Formula & Symmetry & Theory & Result \\
\hline
Mg2 Np1 O8 Pa1 & Cmmm & r2SCAN meta-GGA & principal EFG component Vzz at the Mg site -1.67 ×10²¹ V/m²; electric field gradient asymmetry η at the magnesium nucleus 0.84; magnitude of the Mg quadrupole coupling constant 8.06 MHz; highest NQR transition frequency for Mg 2.19 MHz \\
As2 Au3 Na2 Tl1 & R-3m & r2SCAN meta-GGA & CIE 1976 lightness 73; CIELAB a* (+ red, − green) 7; b* value -3; C* 7 \\
Sr6MgPd & Amm2 & r2SCAN meta-GGA & maximum ρλ over the transport axes 44.4 ×10⁻¹⁶ Ω m²; spin polarization P of the electric current -22 % \\
Ce1 Cs3 La2 Te6 & C2/m & r2SCAN+rVV10 & n(Ce 4f) per atom summed over filled states 1.2; centre of gravity of the occupied Ce 4f states with respect to the top of the valence band -0.15 eV; n(Te 5s) per atom summed over filled states 1.7; centre of gravity of the occupied Te 5s states with respect to the top of the valence band -10.47 eV; n(Te 5p) per atom summed over filled states 4.8; centre of gravity of the occupied Te 5p states with respect to the top of the valence band -1.94 eV \\
As1 Cu1 O2 & P-1 & r2SCAN+rVV10 & valence band DOS mass 4.1 m_0; NV (300 K) 2.1e+20 per cm³; energy separation ΔE to the next valence band 0.83 eV \\
Ga2 Y1 Zn5 & Immm & r2SCAN meta-GGA & n(Ga 4p) per atom summed over filled states 3.4; barycentre of the filled part of the Ga 4p band referenced to the Fermi energy -3.38 eV \\
F8 Rb3 U1 & I4/mmm & r2SCAN+U shifted to the HSE06 gap & direct optical absorption onset E_onset at 1 μm⁻¹ 5.69 eV; theoretical energy difference ΔE (absorption onset minus band gap) 2.29 eV; direct optical absorption onset E_onset at 10 μm⁻¹ 5.73 eV; absorption coefficient at 589 nm from direct transitions 0.00 per μm; η_max of an ideal 0.5 μm thick solar cell (direct transitions only) 0.0 % \\
C15H12O2S & P-1 & HSE06 hybrid DFT & theoretical band-gap energy 3.70 eV \\
Cr2 Mn1 O8 & P-3 & r2SCAN+U+rVV10 & electron density-of-states effective mass 9.3 m_0; NC (300 K) 7.2e+20 per cm³; energy offset of the next same-spin conduction band 0.00 eV; ΔE from CBM to opposite-spin CBM 0.33 eV; mh 4.6 m_0; valence band DOS mass 7.7 m_0 \\
Fe1 N1 Na1 & P2_1/c & r2SCAN meta-GGA & mh* (13° from c) 1.3 m_0; hole effective mass along b 1.8 m_0; hole effective mass at 13 degrees from the direction perpendicular to the bc plane 6.2 m_0 \\
CeAm2O4 & Pbam & r2SCAN+U & volume 16.1 Å³ per atom \\
MnAu6In & P4/mmm & r2SCAN meta-GGA & unscreened plasma frequency 5.87 eV; Fermi velocity vF (rms) 8.25 ×10⁵ m/s; electrical resistivity times electron MFP 12.4 ×10⁻¹⁶ Ω m²; plasma frequency along the direction where it is lowest 5.62 eV; max. plasma freq. 5.99 eV; ρ × λ (best axis) 12.1 ×10⁻¹⁶ Ω m² \\
La1 Na1 Nb2 O7 & I-4m2 & r2SCAN meta-GGA & principal EFG component Vzz at the Na site 0.43 ×10²¹ V/m²; electric field gradient asymmetry η at the sodium nucleus 0.00; magnitude of the Na quadrupole coupling constant 1.08 MHz; highest NQR transition frequency for Na 0.540 MHz; principal EFG component Vzz at the La site 3.85 ×10²¹ V/m²; electric field gradient asymmetry η at the lanthanum nucleus 0.00 \\
Tl3FeCl5 & I422 & r2SCAN+U+rVV10 & centre of gravity of the occupied Cl 3p states with respect to the top of the valence band -2.42 eV \\
Ru3 Tc1 & P6_3/mmc & r2SCAN meta-GGA & formation enthalpy -0.07 eV atom⁻¹ \\
Pt2 Zn2 Zr1 & I4/mmm & r2SCAN meta-GGA & bandwidth of hyperbolic dispersion 0.00 eV; absorptive part ε2 of the interband dielectric function averaged from 800 to 2500 nm 33 \\